Computed values

Formula	Space group	Theory	Remark	Enthalpy of formation [eV per atom]
HfGeO4	Cmmm, No. 65	vdW-DF-cx	doubtful: it includes the strain energy of another functional's geometry	-2.63